DFT results

With r2SCAN+rVV10, we obtain for Zr2Te5 (C2/m) a crystallographic density Dx of 6.02 g/cm^3, an energy relative to the most stable decomposition products of 26 meV per atom, a cohesion energy of 4.40 eV per atom and an electronic density of states at the Fermi level N(EF) of 0.05 per eV per atom.
Calculations on KSbTeSe (P21/c) with vdW-DF-cx yield a crystallographic density Dx of 4.62 g/cm^3 and an energy relative to the most stable decomposition products of 38 meV per atom.
With r2SCAN, we obtain for Fe5Al6 (Immm) a crystallographic density Dx of 5.02 g/cm^3, an energy relative to the most stable decomposition products of 48 meV per atom, a cohesion energy of 4.28 eV per atom and an electronic density of states at the Fermi level N(EF) of 0.40 per eV per atom.
With r2SCAN+rVV10, we obtain for tetragonal KMnAs (P4/nmm, tetragonal) a crystallographic density Dx of 3.86 g/cm^3, an energy relative to the most stable decomposition products of -152 meV per atom and a cohesion energy of 3.17 eV per atom.
With r2SCAN+rVV10, we obtain for NiZrSe5 (Pnma) a crystallographic density Dx of 5.73 g/cm^3, an energy relative to the most stable decomposition products of 139 meV per atom, a cohesion energy of 4.20 eV per atom and an electronic density of states at the Fermi level N(EF) of 0.07 per eV per atom.
With r2SCAN, we obtain for cubic dicalcium silicate (Ca₂SiO₄) (Fd3̄m, cubic) a crystallographic density Dx of 3.38 g/cm^3, an energy relative to the most stable decomposition products of 231 meV per atom and a cohesion energy of 5.98 eV per atom. In the lab, Ca2SiO4 (β, larnite, P21/c) shows a density of 3.338 g/cm³ (X-ray density).
With r2SCAN+rVV10, we obtain for orthorhombic Sc₂WN₄ (Imma, orthorhombic) a crystallographic density Dx of 6.35 g/cm^3, an energy relative to the most stable decomposition products of 32 meV per atom and a cohesion energy of 6.63 eV per atom.
With r2SCAN+rVV10, we obtain for monoclinic BiIn₃Te₆ (P2₁/m, monoclinic) a crystallographic density Dx of 6.20 g/cm^3, an energy relative to the most stable decomposition products of 16 meV per atom and a cohesion energy of 2.92 eV per atom.